Simulation summary

Calculations on an excess Zn atom dissolved in methylated organosilicate (SiCOH), one –CH3 per Si (total charge +1, EF halfway between the band edges, sample mean over cells with the metal at each cell's lowest-energy site) with r2SCAN+rVV10 on r2SCAN geometries (remark: not checked against measurements; the glass is a bond-switching model) yield a solution energy with bulk zinc as the reference state of 2.51 eV and a solution energy relative to a free Zn atom of 0.82 eV.
With PBE0-D3(BJ)//ωB97X-D3(BJ), we obtain for an intermediate complex in the ligand exchange ScBr3 + Zn(C2H5)2 → Sc(C2H5)Br2 + Zn(C2H5)Br in the gas phase (2S+1 = 1, bonds present: old and new, off-path structure) (remark: not checked against measurements) an enthalpy relative to the separated reactants at 298 K of -132.2 kJ/mol.
With transition-state theory on r2SCAN+rVV10, we obtain for the reaction O-H* + Hf(MeCp)2Me(OMe) → O-Hf(MeCp)2(OMe)* + CH4 (Hf(MeCp)2Me(OMe) = methoxo(methyl)bis(methylcyclopentadienyl)hafnium) at a full inhibitor layer of acetylacetone (enol) (bound by Hacac + OH* → C5H7O2* + H2O; 3.3 per nm²), less one molecule per cell, on non-crystalline HfO2 with 6.7 surface OH groups per square nanometer (supercell area 1.19 nm², p_gas = 10 Pa) (remark: not checked against measurements; an unconfirmed saddle; one patch of a glass that a learned potential made; with estimated vibrations) an activation energy of the reaction from the adsorbed state, from the local Arrhenius slope at 250 °C of 1.91 eV, a log10 A (s⁻¹), reaction from the adsorbed state, 250 °C of 10.1, a decadic logarithm of the rate coefficient in s⁻¹ for reaction out of the adsorbed state at 250 °C of -8.3, a common logarithm of the rate coefficient for the reverse process (per second) at 250 °C of -7.4 and a log10 of the fraction of impinging molecules that react at 250 °C of -19.9.
With rev-vdW-DF2, we obtain for W(C6H6)2 adsorbed on the Si-terminated (112) surface of tetragonal WSi2 (remark: this method missed its lab check on binding energies) a harmonic Gibbs free energy of adsorption at 10 Pa and 200 °C of 0.11 eV, a harmonic Gibbs free energy of adsorption at 10 Pa and 300 °C of 0.38 eV and a harmonic Gibbs free energy of adsorption at 10 Pa and 400 °C of 0.64 eV.
With rev-vdW-DF2, we obtain for CH3C adsorbate on CoSi2(111), Si-terminated a q_ads (Bader) of -0.77 e, an adsorption-induced work function shift Δφ for a surface area of 1.12 nm² per adsorbate of -0.54 eV and a highest adsorbate normal-mode frequency (harmonic approximation) of 2979 cm⁻¹.
With harmonic transition-state theory on r2SCAN+rVV10//rev-vdW-DF2, we obtain for the reaction cyclo[CCCHCHCH]* → CHCHCCCH* on Co/Si-terminated CoSi(100) precovered with 16.2 Si per nm² (slab area 1.17 × 10⁻¹⁴ cm² per cell) (remark: the same calculation in rev-vdW-DF2 missed its lab check on clean surfaces' barriers; the surface itself rearranges; the layer rearranges into a lower form than its reference; the barrier may be far too high, as the path may not begin at the reactant's lowest pose; the layer is metastable; the slab's lower magnetic state isn't used) a log10 of the forward rate coefficient in s⁻¹ at 200 °C of -17.7, a log10 of the forward rate coefficient in s⁻¹ at 300 °C of -12.4 and a log10 of the forward rate coefficient in s⁻¹ at 400 °C of -8.7.
Calculations on the reaction Hf-O + H2 → Hf-H + H-O of one molecule with one Hf-O bond in amorphous-phase HfSiO4 (for one 2.1 Å Hf–O bond chosen for its low-energy transition state, attacked Hf coordinated by 5 O, leaving O by 3 Hf, Hf–O–Hf angles 97° and 108° to that bond) with rev-vdW-DF2 on r2SCAN+rVV10 geometries (remark: not checked against measurements; a learned potential made the glass; the search is unsure in glasses with a metal) yield an energy of the pre-reaction complex relative to the gas-phase molecule and the bare glass of 0.00 eV.
Calculations on the reaction In* + B(CH3)3(g) → [1 B in In's place]* + In(CH3)3(g) at a top In atom (originally bonded to 5 O) on clean In2O3(111) slab with the bixbyite structure (periodic surface cell, 1.78 nm² in area) with r2SCAN+rVV10 (remark: not checked against measurements) yield a conversion reaction energy of 1.91 eV.
With transition-state theory on r2SCAN+rVV10, we obtain for the reaction O-H* + Hf(NMe2)4 → O-Hf(NMe2)3* + HNMe2 (Hf(NMe2)4 = tetrakis(dimethylamido)hafnium) at a full inhibitor layer of aniline (bound by aniline + OH* → C6H6N* + H2O; 2.7 per nm²), less one molecule per cell, on amorphous MoO3 with 4.1 OH per nm² (a model of molybdenum's native oxide) (1.46 nm² cell, gas at 10 Pa) (remark: not checked against measurements; from a constrained structure, not a true saddle; one patch of a glass that a learned potential made; the true top may be higher; with estimated vibrations) an activation energy of the reaction from the adsorbed state, from the local Arrhenius slope at 250 °C of 0.47 eV, a log10 A (s⁻¹), reaction from the adsorbed state, 250 °C of 13.1, a decadic logarithm of the rate coefficient in s⁻¹ for reaction out of the adsorbed state at 250 °C of 8.5, a common logarithm of the rate coefficient for the reverse process (per second) at 250 °C of -0.2 and a log10 of the fraction of impinging molecules that react at 250 °C of 0.0.
Calculations on the protolytic ligand substitution of TaF5(g) with CH3CH(CH3)OH(g) that produces Ta(CH3CH(CH3)O)F4(g) and releases HF(g) with r2SCAN-D4//ωB97X-D3(BJ) (remark: the same calculation in ωB97M-V missed its lab check on transition metals' reaction enthalpies) yield a heat of reaction ΔH at 298 K of 6.0 kJ/mol.
Calculations on Te-doped 4H-SiC (P6₃mc, 1.3×10²¹ cm⁻³, 2.78% of C sites substituted) (periodic array of neutral dopants, site beside 4 Si (hexagonal), at the undoped r2SCAN lattice, site symmetry m, no spin-orbit coupling) with DFT (r2SCAN) (remark: not checked against measurements; another form is close in energy, and other methods may prefer it; the valence band edge is ill-defined) yield a shift on doping of the fourth-lowest level into which the valence band edge splits of 0.499 eV and a spectral weight of the fourth-lowest level into which the valence band edge splits of 20 %.
With r2SCAN+rVV10, we obtain for a vacancy of Se in free-standing monolayer WSe2 (2H) under 2% biaxial tension a thermodynamically stable charge state with the Fermi level at mid-gap of 0.00 e.
Calculations on an In atom (neighbours O at 2.08, 2.08, 2.09, 2.20 and 2.21 Å; nearest metal Zn at 3.02 Å; 4.16 Å from the defect) at an O vacancy (charge +1; the missing O was bonded to 2 Ga and 1 Zn; nearest metals Ga at 1.8 Å, Ga at 1.9 Å, Zn at 2.1 Å, Ga at 3.2 Å and In at 3.5 Å) in amorphous multicomponent oxide with In, Ga and Zn cations in a mole ratio of 10:1:1 with HSE06 on r2SCAN geometries (remark: not checked against measurements; a learned potential made the glass; it may ionize in a larger cell; this method's Ga and In couplings were 30 to 70% too small in two measured radicals; the isotropic part lacks core polarization; this form is never the stable one in HSE06) yield a ¹¹⁵In isotropic hyperfine coupling constant of 150 MHz, a weakest principal hyperfine coupling to the indium-115 nucleus of 146 MHz, an intermediate-magnitude principal value of the ¹¹⁵In hyperfine tensor of 146 MHz and a ¹¹⁵In hyperfine interaction along the principal axis of strongest coupling of 160 MHz.
Calculations on an extra In atom in amorphous SiO2 with one OH group to six Si (mean over cells' lowest sites) with PBEsol on r2SCAN geometries (remark: not checked against measurements; the glass is a bond-switching model) yield a charge-state transition level (3+/+) referenced to the VBM of 0.02 eV and a charge-state transition level (+/0) referenced to the VBM of 4.90 eV.
Calculations on an O atom (bonded to 2 Ga; 2.62 Å from the defect) at interstitial H (charge +1; as a hydroxyl; nearest metals Zn at 2.5 Å, In at 2.8 Å, In at 2.8 Å, Ga at 3.0 Å and In at 3.1 Å) in amorphous phase of InGaZnO4 (270 K/ps quench) with DFT (r2SCAN) (remark: not checked against measurements; a learned potential made the glass; without the cell's charged background, about 0.2 eV higher per unit of positive charge; with the core hole its sign may differ) yield an initial-state O 1s core-level binding energy shift relative to the O average in the defect-free film of -0.25 eV and a change in the atom's initial-state O 1s binding energy on introducing the defect of 0.03 eV.
With DD-r2SCAN, we obtain for Al-site Ru (Ru_Al) in sapphire (aluminum oxide) (net spin moment: 2 μB for charge -3, 1 μB for charge -4, metastable defect configuration for charge -3) (remark: one charge is never the lowest (negative U); an unsure charge correction; one vibration describes it poorly; from an extrapolated curve; such values missed their lab check) a S (q = -4, from the q = -3 geometry) of 45.
With ωB97M-V//ωB97X-D3(BJ), we obtain for the gas-phase dissociation SnMe2(NH2)2⁻ → SnMe(NH2)2⁻ + CH3 (remark: not checked against measurements; the ion is at best metastable) an E_diss at 0 K of 0.65 eV.
With RPBE on rescaled r2SCAN geometries, we obtain for an isolated 3 nm thick (100) slab of nickel monoaluminide (No. 221) (21 atomic layers, Al-terminated on both sides, T = 300 K, transport along [010]) (remark: not checked against measurements) a conductance per unit width in the ballistic limit of 38.2 G₀/nm, a specific ballistic conductance Gb/A of 0.968 ×10¹⁵ S/m², an area-normalized ballistic conductance relative to bulk of 1.00 and a fraction of bulk conductivity at the same constant scattering time of 0.968.
Calculations on diffusion of interstitial O in platinum dialuminide (No. 225) (O2 pressure of 1 bar, dilute limit assumed, compound phases excluded) with r2SCAN+rVV10 + harmonic transition-state theory on rescaled r2SCAN geometries and vibrations (remark: not checked against measurements; a lower, broken-up form of the interstitial isn't counted; beyond the dilute limit, so only a formal value) yield a log10 permeability in atoms/(m·s) at 100 °C of 38.5, a log10 permeability in atoms/(m·s) at 400 °C of 29.4 and a log10 permeability in atoms/(m·s) at 800 °C of 25.2.
With ωB97M-V/SMD//B3LYP-D4 with no outer waters, we obtain for the aqueous conversion of [VO(OH)3(H2O)]⁻ (distorted trigonal bipyramidal, doublet) to [VO(OH)3]⁻ (tetrahedral, doublet) (water in the balanced reaction taken as liquid) (remark: not checked against measurements) a Gibbs energy change under standard-state conditions at 25 °C of 9.8 kJ/mol.
Calculations on a Ge_2Si≡Ge• centre near the interface of SiO2 on relaxed Si0.25Ge0.75(001) (0.5 Å into the Si0.25Ge0.75 from interface 2, total charge 0, reaction: Ge• + H2 → Ge-H + H) with DFT (r2SCAN) (remark: one path at one site in one model; the released atom ends up bonded, not free; the reactants have a lower arrangement; the same calculation in HSE06 missed its lab check) yield a relative energy of the initial state (zero: separated neutral dangling bond and H2 gas molecule) of 0.67 eV.
With RPBE on rescaled rev-vdW-DF2 geometries, we obtain for Ir substituting for one Mo atom at a depth of 4.4 Å in Mo(110) (remark: the same calculation in rev-vdW-DF2 missed its lab check on pure metals) a substitutional formation energy E_form (Ir supplied by solid iridium, Mo removed to solid molybdenum) of 0.32 eV.
With B2GP-PLYP-D3(BJ)//ωB97X-D3(BJ), we obtain for the gas-phase dissociative electron attachment e⁻ + RuCpH → RuH + Cp⁻ (remark: not checked against measurements) a thermochemical threshold at 0 K of 2.24 eV.
With r2SCAN-D4//ωB97X-D3(BJ), we obtain for the gas-phase reaction Mo(MeCp)(CO)2(NO) + Si(OH)(NH2)3 → Mo(OSi(NH2)3)(CO)2(NO) + MeCpH (second reactant: a molecular model of a silanol on nitride; surface modeled: silicon nitride; MeCpH: 1-methylcyclopentadiene) (remark: not checked against measurements; the new group bends back onto the metal, which a surface may not allow) a heat of reaction ΔH at 298 K of 69.9 kJ/mol.
Calculations on Cu substituting for S in free-standing monolayer 2H-WS2 with r2SCAN+rVV10 + SOC (remark: such values missed their lab check) yield a charge-state transition level (+/0) referenced to the VBM of 0.40 eV, a charge-state transition level (+/0) under the CBM of 1.31 eV, a position of the +1/0 defect transition level relative to E_vac of -5.32 eV, a charge-state transition level (0/-) referenced to the VBM of 1.49 eV, a charge-state transition level (0/-) under the CBM of 0.22 eV and a position of the 0/-1 defect transition level relative to E_vac of -4.23 eV.
With HSE06-D3(BJ)//r2SCAN+rVV10 with a CCSD(T) cluster correction, we obtain for the etch step (*O)SiF3 + MeOH(g) → *OH + SiF3(OCH3)(g) (MeOH breaking the last Si-O back bond; once the site has reacted with 2 HF) on amorphous SiO2 with 4.1 OH per nm² (at the Si that starts bonded to F at 1.56, F at 1.57, F at 1.57 and O at 1.60 Å, whose 1.60 Å bond breaks, 1.45 nm² cell) (remark: not checked against measurements; one patch of a glass that a learned potential made; one site of one small amorphous model; the surface is metastable, as it has a lower form) an adsorption energy ΔE_ads of the unreacted species (more negative = more strongly bound) of -0.65 eV, a reaction energy from separated reactants to separated products of 0.34 eV and an energy of reaction from infinitely separated reactants to surface-bound products prior to desorption of -0.31 eV.
With r2SCAN+rVV10, we obtain for the reaction Hf(NMe2)4 → C8H23HfN4* + H* (by C-H scission; Hf(NMe2)4 = tetrakis(dimethylamido)hafnium) at a full inhibitor layer of methanethiol (bound by MeSH → CH3S* + ½ H2; 6.1 per nm²), less one molecule per cell, on bare Cu(111) surface (1.48 nm² of surface per supercell) (remark: not checked against measurements; a product has no bond to the surface, and might desorb; the inhibitors move aside, over an unknown barrier) a ΔE, separated reactants → adsorbed products of -0.03 eV.
With LAK on r2SCAN geometries, we obtain for an O atom (bonded to 4 In at 2.19 to 2.38 Å) in amorphous In-Ga oxide (In:Ga = 1:1) (defect-free, quenched sample 3) (remark: such values missed their lab check; a learned potential made the glass) a ¹⁷O quadrupole coupling constant (C_Q) of -1.28 MHz.
With LDA on r2SCAN+rVV10 geometries, we obtain for a free-standing (101) film of 6 cation layers cut from tetragonal (P42/nmc) HfO2 (indexed on a 3.6 × 3.6 × 5.2 Å cell, bare, doped with 1 Al for Hf and 1 F for O per 45 Å² cell, dopants in the outermost cation layer) (remark: the same calculation in r2SCAN+rVV10 missed its lab check; the doped film is only metastable; the doped film is only metastable with the dopants in the middle) a dopant site energy relative to the mid-film position (negative = more stable) of -0.957 eV per Al.
Calculations on rutile TiO2 with 1 Ti replaced by Sc and 1 interstitial hydrogen in a supercell of 8 formula units (space group P1, lowest-energy configuration sampled, fully relaxed at zero pressure, a ≤ b in the parent rutile frame) with PBEsol on r2SCAN+rVV10 geometries (remark: not checked against measurements) yield a mean Z*aa(Ti) of 5.81 e, a mean Born effective charge Z*bb of Ti of 5.92 e, a Born effective charge along c averaged over all Ti ions of 6.91 e, a mean Z*aa(Sc) of 4.24 e, a mean Born effective charge Z*bb of Sc of 4.44 e and a Born effective charge along c averaged over all Sc ions of 5.20 e.
Calculations on CNH(ads) → NH(ads) + C(ads) on Ir(111) with r2SCAN+rVV10//rev-vdW-DF2 (remark: the same calculation in rev-vdW-DF2 missed its lab check) yield an activation energy from the adsorbed reactant of 1.74 eV.
Calculations on an N atom (in C2H6N; bonded to 2 C, and to Ti of the surface) of the adsorbed product of the step Hf(NMe2)4 → Hf(NMe2)3* + NMe2* on bare TiN (100) substrate (surface coverage 0.86 nm⁻²) with r2SCAN on r2SCAN+rVV10 geometries (remark: the program warned about the relaxation's electronic state; the product may have lower forms; the hole is probably overscreened in this small cell) yield an atoms-in-molecules (AIM) charge on N with the core vacancy present and its charge counted of -1.19 e and a Bader electrons gained by the adsorbate upon core-hole creation (overestimates the charge transfer) of 0.57.